{"compound": "O vacancy with added NH near the interface of SiO2 on relaxed Si0.25Ge0.75(001)", "system": "z = 0.0 Å into amorphous SiO2, with z = 0 at interface 1", "method": "hybrid DFT (HSE06)", "remark": "one site in one model; not checked against measurements", "E_bind (>0 = bound) relative to free NH•, charge 0 before and after [eV]": 5.15, "NH binding energy (positive = bound), free-radical reference, Fermi level at the top of the Si0.25Ge0.75 valence band [eV]": 5.15, "binding energy of NH relative to the free radical (positive = bound), Fermi energy at the Si0.25Ge0.75 gap centre [eV]": 5.15, "Eb(NH) relative to the isolated NH radical, Eb > 0 if bound, EF = EC of Si0.25Ge0.75 [eV]": 5.15}